| Formula | Space group | System | Method | Remark | Calculated band-gap energy [eV] |
|---|---|---|---|---|---|
| Cd6S3Se2Te | P31m | - | M06-2X | - | 3.82 |
| orthorhombic intermetallic Pt2IrZn | #65 | on the lattice of Pt2NiZn | HSE12s | - | 0.00 |
| K4AuICl2 | P2/m | - | r2SCAN meta-GGA | - | 3.46 |
| tetragonal barium rhodium gallium arsenide BaRh2GaAs | #107 | - | HSE06 hybrid DFT | - | 0.00 |
| cubic ordered Ba0.25Sr0.75O | #221 | - | r2SCAN meta-GGA | - | 2.93 |
| orthorhombic ordered Hf0.5Zr0.5O2 | #59 | 2 + 2 superlattice | DFT (PBEsol) | - | 4.17 |
| trigonal ordered TiS0.5Se1.25Te0.25 | #156 | on the lattice of Hf4S2Se5Te | r2SCAN+D3(BJ) | - | 0.00 |
| rhombohedral Se1 Te2 | #160 | - | evGW@r2SCAN | - | 0.74 |
| tetragonal ordered Cs0.5Rb0.5CaSb | #99 | - | SCAN | - | 1.97 |
| trigonal calcium mercury zinc telluride Ca3HgZn2Te6 | #156 | - | DFT (PBEsol) | - | 0.60 |
| anti-K2NiF4-type Ca4As2O | - | - | r2SCAN meta-GGA | - | 1.58 |
| rhombohedral As1 Ga1 S1 Zn1 | #160 | - | r2SCAN+D3(BJ)-ATM | - | 1.54 |
| BiSbTi4O11 | Cm | - | HSE06 hybrid DFT | - | 3.27 |
| cubic ordered GaSb0.75P0.25 | #215 | -4.5% uniaxial strain along [111], other dimensions held | HISS | doubtful | 0.80 |
| Na2LiInBr2Cl4 | P1 | - | HSE06 hybrid DFT | - | 4.64 |
| tetragonal ordered Nb0.875Ta0.125 | #139 | - | HSEsol | - | 0.00 |